Computed values

Q: What does TPSS give for an IrSb2(010) slab (P21/c, No. 14) (9.8 Å thick film) (remark: doubtful: it includes the strain energy of another functional's geometry)?
A: The specific surface energy is 1.12 J/m^2.